DFT results

Compound	Case	Functional	Shortest bond from adsorbate Zn to surface Cu [Å]
ZnEt2/Cu(110) adsorption system with no coadsorbates	molecularly adsorbed at 0.93 per nm²	rev-vdW-DF2	2.47